First-principles data

With TPSS, we obtain for RuAl2 (I4/mmm) a lowest optical phonon at the zone centre (negative if imaginary) of 257.3 cm⁻¹.